{"compound": "MoRu2Al", "space_group": "#225", "method": "optB88-vdW", "bulk modulus [GPa]": 244}
{"compound": "MgSnN2", "space_group": "P3m1", "method": "PET-OMat-S (machine-learned potential)", "bulk modulus [GPa]": 111}
{"compound": "W2Mo2SeS7", "space_group": "#8", "method": "PBE+D3(BJ)", "formation energy [eV/atom]": -0.9}
{"compound": "TaMoTe4", "space_group": "#6", "method": "DFT (LDA)", "density of states within about 0.2 eV of the Fermi level [states/eV per atom]": 0.590}